When a defect pair of substitutional Sn on the Ga site and a vacancy on the N sublattice in GaN (q = 0) is calculated with r²SCAN (remark: the vacancy's electrons may be shared out unevenly), the Bader charge of Ga (one atom 3.9 Å from the defect's centre) is 1.61 e, the Bader charge of N (one atom 3.9 Å from the defect's centre) is -1.61 e, the Bader charge of Ga (one atom 4.1 Å from the defect's centre) is 1.61 e and the Bader charge of Ga (one atom 5.5 Å from the defect's centre) is 1.62 e.